Simulation summary

| Compound | Case | Method | Remark | Interstitial-solute segregation energy to the TiN fracture surface from bulk CoSi (negative for favorable segregation) [eV] |
|---|---|---|---|---|
| interstitial N at the coincidence interface of B20 CoSi(001) with TiN(001) | A = 0.77 nm² per solute, coincidence lattice of 4:9 surface meshes, azimuthal rotation 0°, TiN strained by -2.4% and -2.4% | DFT (r2SCAN) | not checked against measurements; an idealized interface, with no sites tried inside the TiN; the host has moments that may be an artifact; the interface was relaxed in a higher electronic state | -1.63 |